RaSrNBr [No. 166] by r²SCAN+rVV10 -> compression modulus 45 GPa
ZnInAsSe [P-4m2] by r²SCAN+rVV10 -> compression modulus 61 GPa
CaCrO4 [I41/amd] by r2SCAN -> compression modulus 80 GPa; vs observed: bulk modulus = 103.7 GPa
Sr2Ag3Ga5 [Ibam] by r2SCAN -> compression modulus 62 GPa